Computed values

Q: What does r2SCAN give for the Si–Si complex (Si_As–Si_As) in GaAs (gallium arsenide) (charge 0, atom: Ga with 2 Si at 2.43 to 2.45 Å and 2 As at 2.45 Å, 2.4 Å from the defect) (remark: the ground state's spin is unsure)?
A: The Bader charge of Ga (ground state) is 0.37 e.